Formula	Space group	System	Method	Largest screened d-shell local moment in the paramagnetic phase [Bohr magnetons]	max. d-shell μ_inst [Bohr magnetons]	Effective mass enhancement
PbSnNb10	C2/m	uniaxial strain ∥ [100]: -1.5%	PBEsol+DMFT	0.155	1.752	1.116